Computed values

r2SCAN gives a Cu2SiSe3(110) slab (Cc, no. 9) a surface energy γ of 0.36 J/m2. r2SCAN+U predicts that a Mo3Ni2O8(10-12) slab (P63mc, no. 186) has a surface energy γ of 1.35 J/m2.